Calculated properties

According to the study of doping limits (r2SCAN, against HSE06's band edges), orthorhombic MgSnN₂ has an n-type doping limit below the conduction band minimum of -0.55 eV, a p-type pinning energy relative to the VBM of 1.16 eV and a min(n-type doping limit below CBM, p-type doping limit above VBM) of -0.55 eV.

At the the study of doping limits (r2SCAN, against HSE06's band edges) level, Sr₃Ga₃TaSi₂O₁₄ (No. 150) shows an n-type doping limit below the conduction band minimum of 0.84 eV and a p-type pinning energy relative to the VBM of 1.89 eV.

According to the study of doping limits (r2SCAN+rVV10, against HSE06's band edges), Al₂GeSe (No. 122) has an n-type doping limit below the conduction band minimum of 0.24 eV, a p-type pinning energy relative to the VBM of 0.36 eV and a min(n-type doping limit below CBM, p-type doping limit above VBM) of 0.24 eV.

According to the study of doping limits (r2SCAN, against HSE06's band edges), Ta₃N₅ (No. 63) has an n-type doping limit below the conduction band minimum of -0.60 eV and a p-type pinning energy relative to the VBM of 1.38 eV.

At the the study of doping limits (r2SCAN, against HSE06's band edges) level, Ca₄ZrN₄ (No. 2) shows an n-type doping limit below the conduction band minimum of -0.39 eV, a p-type pinning energy relative to the VBM of 0.78 eV and a min(n-type doping limit below CBM, p-type doping limit above VBM) of -0.39 eV.

At the the study of doping limits (r2SCAN+rVV10, against HSE06's band edges) level, MgGeP₂ (No. 122) shows an n-type doping limit below the conduction band minimum of 0.15 eV, a p-type pinning energy relative to the VBM of 0.38 eV and a min(n-type doping limit below CBM, p-type doping limit above VBM) of 0.15 eV.

According to the study of doping limits (r2SCAN, against HSE06's band edges), CuGaSeS (No. 24) has an n-type doping limit below the conduction band minimum of 0.59 eV and a p-type pinning energy relative to the VBM of -0.26 eV.

According to the study of doping limits (r2SCAN, against HSE06's band edges), NdBiAl₂O₆ (No. 44) has an n-type doping limit below the conduction band minimum of 1.54 eV.

According to the study of doping limits (r2SCAN, against HSE06's band edges), MgInAlTe₄ (No. 82) has an n-type doping limit below the conduction band minimum of 0.52 eV, a p-type pinning energy relative to the VBM of 0.81 eV and a min(n-type doping limit below CBM, p-type doping limit above VBM) of 0.52 eV.

According to the study of doping limits (r2SCAN+rVV10, against HSE06's band edges), Ag2CdSiS4 (Pmn21) has an n-type doping limit below the conduction band minimum of 0.99 eV, a p-type pinning energy relative to the VBM of 0.17 eV and a larger of the n-type and p-type doping limits of 0.99 eV.

At the the study of doping limits (r2SCAN+rVV10, against HSE06's band edges) level, Cu2InGaTe4 (I-4) shows an n-type doping limit below the conduction band minimum of 0.59 eV and a p-type pinning energy relative to the VBM of -0.34 eV.

According to the study of doping limits (r2SCAN, against HSE06's band edges), Li4Sn3S8 (R-3m) has an n-type doping limit below the conduction band minimum of 0.12 eV, a p-type pinning energy relative to the VBM of 1.04 eV and a min(n-type doping limit below CBM, p-type doping limit above VBM) of 0.12 eV.

At the the study of doping limits (r2SCAN+rVV10, against HSE06's band edges) level, trirutile MgSb₂O₆ shows an n-type doping limit below the conduction band minimum of -1.07 eV and a p-type pinning energy relative to the VBM of 1.12 eV.

According to the study of doping limits (r2SCAN+rVV10, against HSE06's band edges), ZrOTe (P4/nmm) has an n-type doping limit below the conduction band minimum of -0.41 eV and a p-type pinning energy relative to the VBM of -0.45 eV.

At the the study of doping limits (r2SCAN+rVV10, against HSE06's band edges) level, Cu₃TaTe₄ (No. 215) shows an n-type doping limit below the conduction band minimum of 0.245 eV and a p-type pinning energy relative to the VBM of -0.29 eV.

According to the study of doping limits (r2SCAN+rVV10, against HSE06's band edges), HgZnSn₂As₄ (No. 82) has an n-type doping limit below the conduction band minimum of -0.66 eV and a p-type pinning energy relative to the VBM of 0.12 eV.